Simulation summary

the short-circuited TiN(111)/Pca2_1-Hf<sub>0.5</sub>Zr<sub>0.5</sub>O<sub>2</sub>(001)/TiN(111) heterostructure with each electrode terminated by its Ti plane (8 cation planes thick, ordered alloy, rock-salt TiN strained to fit the film, abrupt single-domain model, polarization counted from cubic fluorite, with Nb in place of all the outermost cations and 1/2 O added for each outermost cation at its top interface, at the top electrode) was studied in TASK on r2SCAN+rVV10 geometries (remark: the same calculation in r2SCAN+rVV10 missed its lab check; includes any change in the interface's bonding), where its change in the electron barrier on polarization switching (pointing away from the electrode minus toward it) equals 0.29 eV.